Simulation summary

When the reaction O-H* + Cr(acac)3 → O-Cr(acac)2* + Hacac (first ligand exchange) on hydroxylated α-cristobalite SiO2(101) with 4.9 single silanols per nm² (1.63 nm² slab cell) is calculated with rev-vdW-DF2//r²SCAN+rVV10 (remark: not checked against measurements), the desorption energy of the gaseous product is 1.21 eV.